| Compound | Space group | Method | Result |
|---|---|---|---|
| orthorhombic BaRhZn3 | Imma | r²SCAN | minimum rhodium–zinc bond distance d_min 2.44 Å; minimum barium–zinc bond distance d_min 3.46 Å |
| trigonal strontium metavanadate | P-31m | r²SCAN | minimum vanadium–oxygen bond distance d_min 1.86 Å; minimum strontium–oxygen bond distance d_min 2.54 Å |
| Y2VGa6 | P-3m1 | r²SCAN | minimum vanadium–gallium bond distance d_min 2.61 Å; minimum yttrium–gallium bond distance d_min 3.09 Å |
| tetragonal Rh2TaIn | I4/mmm | r²SCAN | minimum rhodium–indium bond distance d_min 2.78 Å; minimum rhodium–tantalum bond distance d_min 2.78 Å |
| orthorhombic Pd2Cu3Zn3 | Pmmm | r²SCAN | nearest-neighbour Cu–Cu distance 2.60 Å; minimum copper–zinc bond distance d_min 2.61 Å; minimum palladium–zinc bond distance d_min 2.61 Å |
| monoclinic CaY2PuN4 | P2/m | r²SCAN | minimum plutonium–nitrogen bond distance d_min 2.30 Å; minimum yttrium–nitrogen bond distance d_min 2.38 Å; minimum calcium–nitrogen bond distance d_min 2.47 Å |
| Na2Cu4S3 | C2/m | r²SCAN | minimum copper–sulfur bond distance d_min 2.25 Å; minimum sodium–sulfur bond distance d_min 2.78 Å |
| monoclinic Ba2CaMoO6 | C2/m | r²SCAN | minimum molybdenum–oxygen bond distance d_min 1.92 Å; minimum calcium–oxygen bond distance d_min 2.29 Å; minimum barium–oxygen bond distance d_min 2.76 Å |
| monoclinic MnRhIr4 | C2/m | r²SCAN | nearest-neighbour Ir–Ir distance 2.68 Å; minimum manganese–iridium bond distance d_min 2.69 Å; minimum rhodium–iridium bond distance d_min 2.70 Å |
| monoclinic Th2CoAu | P21/m | r²SCAN | minimum thorium–cobalt bond distance d_min 2.80 Å; nearest-neighbour Au–Au distance 2.97 Å |
| monoclinic RbHS2O7 | P21/c | r²SCAN | minimum hydrogen–oxygen bond distance d_min 1.02 Å; minimum sulfur–oxygen bond distance d_min 1.43 Å; minimum rubidium–oxygen bond distance d_min 2.86 Å |
| monoclinic Ba12GaSi3S20 | Pm | r2SCAN+rVV10 | minimum silicon–sulfur bond distance d_min 2.10 Å; minimum gallium–sulfur bond distance d_min 2.22 Å; minimum barium–sulfur bond distance d_min 2.99 Å; nearest-neighbour S–S distance 3.11 Å |
| monoclinic CaNbF7 | P21/m | r²SCAN | minimum niobium–fluorine bond distance d_min 1.91 Å; minimum calcium–fluorine bond distance d_min 2.31 Å |
| orthorhombic ScHfPt4Ge2 | Amm2 | r²SCAN | minimum platinum–germanium bond distance d_min 2.48 Å; minimum hafnium–germanium bond distance d_min 2.84 Å; minimum scandium–germanium bond distance d_min 2.85 Å |
| rhombohedral RbZn2(BO3)Cl2 | R32 | r²SCAN | minimum boron–oxygen bond distance d_min 1.37 Å; minimum zinc–oxygen bond distance d_min 1.95 Å; minimum zinc–chlorine bond distance d_min 2.26 Å; minimum rubidium–chlorine bond distance d_min 3.28 Å |
| rhombohedral Rb2HgNpCl6 | R3 | r2SCAN+U | minimum neptunium–chlorine bond distance d_min 2.62 Å; minimum rubidium–chlorine bond distance d_min 3.29 Å; minimum mercury–chlorine bond distance d_min 3.66 Å |